HSE gives a near-interface C dangling bond (three C–Si back bonds) in polar-face 4H-SiC/SiO2 after O addition (distance from interface 2 0.9 Å, within 4H-SiC, (000-1) C-face in contact with SiO2) (remark: one site in one model; a lower structure may be missing; this method missed its lab check) an Et − Ev (+1/0), 4H-SiC of 0.52 eV.